Computed values

Compound & Space group & Case & Method & Remark & Result & experiment \\
\hline
FePb2 & Fmmm & - & DFT-HSE06 & - & total magnetic moment per atom 0.00 μB per atom & - \\
Mg$_2$Cd$_2$Se$_2$TeS & P1, no. 1 & - & r2SCAN+D3(BJ) & - & calculated electronic band gap 2.08 eV & - \\
Ti$_5$In & P$\bar{6}$2m, no. 189 & (0001)-plane biaxial strain: -1% & DFT-r2SCAN & - & lowest zone-center optical phonon frequency (negative if imaginary) 124.6 cm^-1 & - \\
SrTaNO2 & Ima2 & - & DFT (LDA) & doubtful: it includes the strain energy of another functional's geometry & formation energy -2.80 eV atom⁻¹ & - \\
MgZnS2 & I-42d & at 1 GPa & DFT-HSE06 & - & calculated E$_g$ (direct) 4.006 eV & - \\
Ga2Te2BrI & Cm & on the lattice of Al2Te2BrI & PBEsol+D3(BJ) & - & calculated E$_g$ (direct) 0.994 eV & - \\
B3 zinc oxide & - & - & DFT-r2SCAN & - & unit-cell edge length a 4.553 Å; density 5.728 g/cm3; avg. NN distance r$_{NN}$ 1.971 Å; average distance between Zn and its 4 nearest neighbours 1.971 Å & a = 4.463 Å (zinc blende); ZnO (zincite, P63mc): density 5.675 g/cm³ (at STP) \\
ZrTa$_3$C$_4$ & Pm$\bar{3}$m, no. 221 & - & DFT-HSE06 & - & formation energy -0.81 eV atom⁻¹ & - \\